ordered PtGe0.5Si0.5 (P4/mmm, No. 123) (at the lattice parameters of Ru2GeSi) was studied in PBE, where its theoretical bandgap equals 0.0 eV.